Computed values

crystal	symmetry	system	method	result
Al2Au2CaSr	P-3m1	same cell size and shape as SrCaAu2Ga2	r2SCAN meta-GGA	mean distance to the nearest neighbour 2.846 Å; mean distance from the Al site to its 3 nearest neighbours 2.635 Å
AlGa3P2As2	Fmm2	shear strain of +3.6% between the [010] and [001] directions	r2SCAN meta-GGA	mean distance to the nearest neighbour 2.382 Å; shortest distance from Ga to its first shell of neighbours 2.363 Å; longest distance from Ga to its first shell of neighbours 2.457 Å
M'-TaGdO4	-	shear strain of +3% between the [010] and [100] directions	DFT (PBEsol)	mean distance to the nearest neighbour 1.981 Å; shortest distance from Gd to its first shell of neighbours 2.305 Å; longest distance from Gd to its first shell of neighbours 2.536 Å
Cd3STe2	P-3m1	same cell size and shape as Ca3STe2	r2SCAN meta-GGA	mean distance to the nearest neighbour 3.047 Å; mean distance from the Cd site to its 6 nearest neighbours 3.079 Å
TiZrWN3	P-6	on the lattice of TiNbWN3	r2SCAN meta-GGA	mean distance to the nearest neighbour 2.159 Å; mean distance from the Zr site to its 6 nearest neighbours 2.249 Å
In2RbCsI6	Cm	same cell size and shape as CsRbIn2Br6	DFT (PBEsol)	mean distance to the nearest neighbour 2.922 Å; mean distance from the I site to its first shell of neighbours 2.770 Å
AlGaYN3	P6_3mc	same cell size and shape as ScGaAlN3	r2SCAN meta-GGA	mean distance to the nearest neighbour 1.910 Å; mean distance from the Y site to its 4 nearest neighbours 2.126 Å
Ag3GaP2O8	C2/m	on the lattice of Na3GaP2O8	r2SCAN meta-GGA	mean distance to the nearest neighbour 1.711 Å; mean distance from the Ag site to its first shell of neighbours 2.430 Å
1T-HfS2	-	[1-100] axis strained by +3.6%, remaining dimensions unchanged	r2SCAN+D3(BJ)	mean distance to the nearest neighbour 2.540 Å; shortest distance from Hf to its first shell of neighbours 2.540 Å; longest distance from Hf to its first shell of neighbours 2.570 Å
CdSrAsI	R-3m	same cell size and shape as SrZnAsI	r2SCAN+D3(BJ)	mean distance to the nearest neighbour 2.900 Å; mean distance from the Cd site to its 4 nearest neighbours 2.697 Å
IrMoTa2	Fm-3m	same cell size and shape as Ta2NbIr	r2SCAN meta-GGA	mean distance to the nearest neighbour 2.787 Å; mean distance from the Mo site to its 8 nearest neighbours 2.787 Å
InNi4Sb	C2/m	same cell size and shape as Ni4AgSb	r2SCAN meta-GGA	mean distance to the nearest neighbour 2.578 Å; mean distance from the In site to its 12 nearest neighbours 2.654 Å